{"formula": "Al4 Ca1 Mg8", "sg": "No. 12", "case": "neutral point defect Mg(Al), relative to the pure elements, supercell of 26 atoms", "xc": "revTPSS", "remark": "doubtful: it includes the strain energy of another functional's geometry", "energy of formation [eV]": 0.21}
{"formula": "Bi1 Co1 Cu1 Sn1", "sg": "No. 156", "case": "neutral point defect V(Bi), relative to the pure elements, supercell of 36 atoms", "xc": "DFT (PBEsol)", "energy of formation [eV]": 2.43}
{"formula": "HfMoN2", "sg": "P-6m2", "case": "neutral N-on-Mo antisite, 32-atom cell, from the pure elements", "xc": "hybrid DFT (HSE06)", "remark": "doubtful: it includes the strain energy of another functional's geometry", "energy of formation [eV]": 0.78}
{"formula": "Ni2 Sc1 Si1", "sg": "No. 194", "case": "neutral point defect V(Sc), relative to the pure elements, supercell of 32 atoms", "xc": "MACE-MPA-0 (machine-learned potential)", "energy of formation [eV]": 3.84}
{"formula": "Au2 Nb5", "sg": "No. 139", "case": "neutral point defect O(i), 35-atom supercell, Nb-rich conditions", "xc": "optB88-vdW", "remark": "doubtful: it includes the strain energy of another functional's geometry", "energy of formation [eV]": -3.78}
{"formula": "Yb2CdS4", "sg": "I41/amd", "case": "neutral S vacancy, 28-atom cell, from the pure elements", "xc": "DFT (r2SCAN)", "remark": "doubtful", "energy of formation [eV]": 1.11}
{"formula": "Bi1 La2 O5", "sg": "No. 5", "case": "neutral point defect O(i), relative to the pure elements, supercell of 32 atoms", "xc": "DFT (LDA)", "remark": "doubtful: it includes the strain energy of another functional's geometry", "energy of formation [eV]": -1.17}
{"formula": "RuI3 (ruthenium(III) iodide)", "sg": "No. 193", "case": "neutral point defect O(i), 24-atom supercell, I-rich conditions", "xc": "r2SCAN+rVV10", "remark": "doubtful: the cells may differ in a second way, such as a distortion that only some of them made, so their differences needn't come from the stated change", "energy of formation [eV]": -0.59}
{"formula": "Al2 As7 Ga2 In3", "sg": "No. 119", "case": "neutral point defect V(As) (next to 2 Al and 2 In), relative to the pure elements, supercell of 28 atoms", "xc": "WC", "remark": "doubtful: it includes the strain energy of another functional's geometry", "energy of formation [eV]": 2.73}
{"formula": "Ba2 La1 Pd4 Sn3", "sg": "No. 115", "case": "neutral point defect V(Pd) (site 2 of 3), relative to the pure elements, supercell of 30 atoms", "xc": "MACE-MPA-0 (machine-learned potential)", "energy of formation [eV]": 1.16}
{"formula": "Ni4 Pd1 Sc5", "sg": "No. 123", "case": "neutral point defect V(Ni) (site 1 of 2), relative to the pure elements, supercell of 40 atoms", "xc": "r2SCAN+rVV10", "remark": "doubtful: it includes the strain energy of another functional's geometry", "energy of formation [eV]": 1.45}
{"formula": "K1 Mg2 Na1 P2", "sg": "No. 99", "case": "neutral point defect Na(Mg), relative to the pure elements, supercell of 24 atoms", "xc": "DFT (r2SCAN)", "energy of formation [eV]": 1.91}
{"formula": "As1 Hf4 P1 Sb2", "sg": "No. 164", "case": "neutral point defect As(i), relative to the pure elements, supercell of 32 atoms", "xc": "DFT (r2SCAN)", "energy of formation [eV]": 3.66}
{"formula": "Al4 N1 P3", "sg": "No. 38", "case": "neutral point defect V(N), relative to the pure elements, supercell of 32 atoms", "xc": "optB88-vdW", "remark": "doubtful: it includes the strain energy of another functional's geometry", "energy of formation [eV]": 4.01}
{"formula": "N2 S1 Sc4 Sn1", "sg": "No. 187", "case": "neutral point defect N(S), relative to the pure elements, supercell of 32 atoms", "xc": "hybrid DFT (HSE06)", "remark": "doubtful: it includes the strain energy of another functional's geometry", "energy of formation [eV]": 1.65}
{"formula": "CaMnCl6", "sg": "C2", "case": "neutral Cl vacancy (site 2 of 3), 32-atom cell, from the pure elements", "xc": "DFT (LDA)", "remark": "doubtful: it includes the strain energy of another functional's geometry", "energy of formation [eV]": 1.39}
{"formula": "Cu2 Mg4 Y1", "sg": "No. 166", "case": "neutral point defect C(i), relative to the pure elements, supercell of 28 atoms", "xc": "optB88-vdW", "remark": "doubtful: it includes the strain energy of another functional's geometry", "energy of formation [eV]": 0.89}
{"formula": "Ca2 Ga1 Pt4 Sn3", "sg": "No. 115", "case": "neutral point defect H(i), relative to the pure elements, supercell of 30 atoms", "xc": "DFT (PBEsol)", "energy of formation [eV]": -0.04}
{"formula": "Pd5 Se1 Sn1", "sg": "No. 123", "case": "neutral point defect Se(Pd) (12-fold site), relative to the pure elements, supercell of 28 atoms", "xc": "hybrid DFT (HSE06)", "remark": "doubtful: it includes the strain energy of another functional's geometry", "energy of formation [eV]": 1.68}
{"formula": "S7 Se1 Sn1 W3", "sg": "No. 156", "case": "neutral point defect F(i), relative to the pure elements, supercell of 36 atoms", "xc": "hybrid DFT (HSE06)", "remark": "doubtful: it includes the strain energy of another functional's geometry", "energy of formation [eV]": 1.63}
{"formula": "GaGe2Sb", "sg": "I-42d", "case": "neutral Ge vacancy, 32-atom cell, from the pure elements", "xc": "hybrid DFT (HSE06)", "remark": "doubtful: it includes the strain energy of another functional's geometry", "energy of formation [eV]": 1.20}
{"formula": "Au2 Hf1 Pd1", "sg": "No. 59", "case": "neutral point defect Hf(Au), relative to the pure elements, supercell of 32 atoms", "xc": "hybrid DFT (HSE06)", "remark": "doubtful: it includes the strain energy of another functional's geometry", "energy of formation [eV]": 0.91}
{"formula": "Cs2 F5 Zn1", "sg": "No. 123", "case": "neutral point defect V(F) (6-fold site), relative to the pure elements, supercell of 32 atoms", "xc": "DFT (LDA)", "energy of formation [eV]": 1.02}
{"formula": "Ga4 Se3 Te1", "sg": "No. 11", "case": "neutral point defect Se(Ga) (site 1 of 4), relative to the pure elements, supercell of 32 atoms", "xc": "MACE-MPA-0+D3(BJ) (machine-learned potential)", "energy of formation [eV]": 2.10}